Calculated properties

Within r2SCAN molecular dynamics, one impact of a neutral 15 eV He atom on bare W(100) slab (incident along the normal, on a line that passes 0.70 Å from W at the top and 1.64 Å from W 1.5 Å below the top, slab at 0 K) (remark: not checked against measurements; one trajectory, not a mean) is found to have a number of the slab's bonds left broken of 0.00.

Within optB88-vdW//rev-vdW-DF2, the reaction Ti(N(CH3)2)4* → Ti(N(CH3)2)3* + N(CH3)2* on Si-terminated C54-TiSi2(111) (remark: the same calculation in rev-vdW-DF2 missed its lab check) is found to have an activation barrier from the adsorbed reactant of 0.31 eV and an energy of the transition state relative to the gas-phase reactant of -1.68 eV.